crystal	symmetry	theory	mean interband ε″ (800–2500 nm)
Ti3PtN	R-3c	r2SCAN	38
NiCuGa2	Pnma	r2SCAN	25
La3Pt4Cu2	C2/m	r2SCAN	26
RhRuTe4	P21/c	r2SCAN	8.7
SrCaMg	I4mm	r2SCAN	21
Fe3Rh	P4/mmm	r2SCAN	35
BaSr2Zn2Ge2	R-3m	r²SCAN+rVV10	13
RhPtGe2	P21/m	r2SCAN	14